DFT results

- HfMo11Ge4 [Cc, #9], far pair: DFT (r2SCAN) shortest Hf–Hf distance 4.646 angstrom
- Si5Ge4Sn [C2, #5]: GFN1-xTB (tight binding) shear modulus (VRH average) 38.97 GPa, Young's modulus E in the Hill approximation 100.4 GPa, Poisson's ratio from the Hill-averaged bulk and shear moduli 0.288, estimated Vickers hardness (empirical correlation) 5.885 GPa
- TiMo4 [R-3m, #166], Ag dopant on a Ti site, 1 in 7: DFT (PBEsol) DOS within ~0.4 eV of EF 0.649 states/eV per atom
- RbGaSbH [P3m1, #156], (11-20) surface plane, 10.9 Å film: r2SCAN+D4 (remark: doubtful: it includes the strain energy of another functional's geometry) surface formation energy 0.45 J m⁻²